| crystal | space group | case | measured | method | result |
|---|---|---|---|---|---|
| Ba2ZnMoO6 | Fm-3m | gap: HSE06, wavelength: 589, thickness: 500 | - | DFT (r2SCAN) | calculated Kane energy at the minimum direct band gap 0.00 eV |
| SrZnO2 (strontium zincate) | P4/mmm | - | - | DFT (r2SCAN) | volumetric mass density 5.58 g cm⁻³; energy relative to competing phases 164 meV/atom; cohesive energy per atom 4.40 eV per atom |
| Y2PdAu | Fm-3m | - | - | DFT (PBE) | volume per atom 22.6 Å³/atom |
| TiV2Re | Fm-3m | - | - | DFT (r2SCAN) | transport spin polarisation P_t (negative for minority spin) 1 %; smallest principal value of the plasma frequency tensor 6.20 eV; highest Drude plasma frequency along any direction 6.20 eV; electron mean free path–resistivity product λρ_0 6.4 10⁻¹⁶ Ω m²; ρλ along the best axis 6.4 10⁻¹⁶ Ω m²; ρ × λ (worst-case axis) 6.4 10⁻¹⁶ Ω m² |
| LiPd2Ag2 | R-3m | compare: mixture | - | LDA against the same mixture | ΔE_LDA vs. competing-phase mixture 38 meV/atom |
| BeThO3 | P21/m | - | - | hybrid DFT (HSE06) | calculated energy gap 5.78 eV |
| BiSbS2I2 | Pmc21 | - | - | r2SCAN+rVV10 | volume per atom 30.5 Å³/atom |
| B20 NiSi | P213 | - | NiSi (Pnma): resistivity = 10.5 μΩ cm (298 K) | DFT (PBEsol) | bulk resistivity at room temperature 33.7 micro-ohm cm |
| KTlSe2 | I-42d | - | - | DFT (r2SCAN) | m*_e along the lightest axis 0.34 m0; m*_e along the heaviest axis 0.36 m0; DOS effective mass of electrons m_de 0.33 m0; energy separation to the next conduction band at the CBM 1.71 eV; minimum energy separation to the next conduction band for states near the CBM 1.58 eV; energy of the lowest opposite-spin conduction state above the conduction band minimum 0.00 eV |
| rhombohedral BiAlO3 | R3c | - | - | HSE06, on the structure from r2SCAN, of the electrons alone, at long wavelengths | optical birefringence from the HSE06 hybrid functional 0.048; refractive index n (HSE06) 2.280 |
| ScAgAu | I4mm | - | - | DFT (r2SCAN) | phonon-limited resistivity at 300 K along the most conductive direction (r2SCAN) 9.56 micro-ohm cm; r2SCAN electrical resistivity anisotropy ratio (max/min) 1.15; phonon-limited resistivity at 77 K from the Ziman formula (r2SCAN) 1.81 micro-ohm cm; r2SCAN relative temperature coefficient of the electron-phonon resistivity, d(ln ρ)/dT, at 300 K 0.355 % per K; Drude relaxation time at 300 K (r2SCAN) 24.3 fs; r2SCAN plasma frequency 4.48 eV |
| BaBi4O6Cl2 | I4/mmm | - | - | r2SCAN+rVV10 | calculated energy gap 0.00 eV |
| LiIr(SO4)2 | C2/m | - | - | DFT (PBEsol) | volume per atom 11.3 Å³/atom |
| Li2NiF4 (dilithium nickel tetrafluoride) | I4/mmm | compare: mixture | - | RPBE | E_g (RPBE) 1.78 eV |
| LuSBr | Pmmn | - | - | HSE06+D3 | enthalpy of formation -2.20 eV per atom |
| hexagonal barium titanium selenide | - | - | - | DFT (r2SCAN) | transport spin polarisation P_t (negative for minority spin) 0.0 % |